Calculated properties

We ran harmonic transition-state theory on optB88-vdW//rev-vdW-DF2 on the reaction CCHC* → CHC* + C* on Co(0001) (remark: the same calculation in rev-vdW-DF2 missed its lab check on barriers; the barrier may be too low, as DFT didn't follow the whole path) and found that its log10(k_1/s⁻¹), forward step, T = 200 °C is 2.1, its log10(k_1/s⁻¹), forward step, T = 300 °C is 4.1, its log10(k_1/s⁻¹), forward step, T = 400 °C is 5.5 and its log10 of the reverse rate coefficient in s⁻¹ per surface site at 300 °C, for unit coverages of the reacting species is 4.5.
When the reaction Ru(PhEt)(chd)* + O* → Ru(cyclo[C(CHCH3)CHCHCHCHCH])(chd)* + OH* on Ru(0001) (PhEt: ethylbenzene, chd: 1,3-cyclohexadiene) is calculated with harmonic transition-state theory on optB88-vdW//rev-vdW-DF2 (remark: the same calculation in rev-vdW-DF2 missed its lab check on barriers), the log₁₀(k_1/s⁻¹), forward step, per site with θ = 1 for each adsorbed reactant, T = 200 °C is -0.9, the log₁₀(k_1/s⁻¹), forward step, per site with θ = 1 for each adsorbed reactant, T = 300 °C is 1.6, the log₁₀(k_1/s⁻¹), forward step, per site with θ = 1 for each adsorbed reactant, T = 400 °C is 3.3 and the log10 of the reverse rate coefficient in s⁻¹ per surface site at 300 °C, for unit coverages of the reacting species is -14.6.
We ran harmonic transition-state theory on optB88-vdW//rev-vdW-DF2 on C2H5(ads) → CH3(ads) + CH2(ads) on Ir(111) (remark: the same calculation in rev-vdW-DF2 missed its lab check on barriers) and found that its log10(k_1/s⁻¹), forward step, T = 200 °C is -2.3, its log10(k_1/s⁻¹), forward step, T = 300 °C is 0.5, its log10(k_1/s⁻¹), forward step, T = 400 °C is 2.4 and its log10 of the reverse rate coefficient in s⁻¹ per surface site at 300 °C, for unit coverages of the reacting species is 0.6.
We ran harmonic transition-state theory on rev-vdW-DF2 on the elementary step CH2* + O* → CH* + OH* on W(110) (remark: this method missed its lab check on barriers) and found that its log₁₀(k_1/s⁻¹), forward step, per site with θ = 1 for each adsorbed reactant, T = 200 °C is 1.2, its log₁₀(k_1/s⁻¹), forward step, per site with θ = 1 for each adsorbed reactant, T = 300 °C is 3.3, its log₁₀(k_1/s⁻¹), forward step, per site with θ = 1 for each adsorbed reactant, T = 400 °C is 4.8 and its log10 of the reverse rate coefficient in s⁻¹ per surface site at 300 °C, for unit coverages of the reacting species is 7.0.